crystal & space group & system & theory & computed lowest direct bandgap [eV] \\
\hline
O$_6$SnSr$_2$Zr & P4/m & under biaxial strain of -1% in the (110) plane & PBEsol & 3.905 \\